Computed values

compound  functional  remark  barrier to pass through the sheet from where it lands [eV]
single Rh atom on free-standing monolayer 1H-TaS₂ with a single Ta vacancy  rev-vdW-DF2  not checked against measurements; a trap on the path costs more to leave; leaving the opening costs more  0.02
lone sodium adatom on suspended monolayer 1H-WSe₂ with one W vacancy and its entire first Se coordination shell of six atoms also vacant  rev-vdW-DF2 on r2SCAN+rVV10 geometries  not checked against measurements; the empty opening is metastable; leaving the opening costs more  0.25